First-principles data

Calculations on H3PO4-mediated Zr–O bond scission in the ZrO2 model cluster ZrF3-OZr(OH)3 in water (3 further explicit waters, etchant at 1 mol/L, a path on which the metal first binds the new group) with ωB97M-V/SMD//B3LYP-D4 (remark: this method missed its lab check; the metal has fewer neighbors than in many solids, so may react far more easily than its film; the metal may hold too few waters; ωB97M-V's barriers on metals are below measured ones; forms with a further bridge, which can be much lower, were left out) yield a continuum solvation component of the Gibbs free energy barrier at 25 °C of -106.1 kJ mol⁻¹, a zero-point energy contribution to the Gibbs free energy of activation at 25 °C of -3.9 kJ mol⁻¹ and an entropy term (-TΔS) of the free energy barrier at 25 °C of -0.8 kJ mol⁻¹. With ωB97M-V/SMD//B3LYP-D4, we obtain for the aqueous cleavage of the Si-O bond of Si(OH)3-OAl(OH)2(H2O) (a cluster model of a silicate of Al) by water (3 further explicit waters, in pure water, associative path) (remark: this method missed its lab check; the metal has fewer neighbors than in many solids, so may react far more easily than its film; the metal may hold too few waters; forms with a further bridge, which can be much lower, were left out) a continuum solvation component of the Gibbs free energy barrier at 25 °C of 6.9 kJ mol⁻¹, a zero-point energy contribution to the Gibbs free energy of activation at 25 °C of -2.6 kJ mol⁻¹, a thermal enthalpy term in the activation free energy at 25 °C of -0.6 kJ mol⁻¹ and an entropy term (-TΔS) of the free energy barrier at 25 °C of 1.1 kJ mol⁻¹.